Computed values

monoclinic SnMgO<sub>2</sub> (No. 11) was studied in PBE+D3(BJ), where its ⟨d<sub>NN</sub>⟩ (Mg site, 4-fold coordination) equals 2.010 angstrom.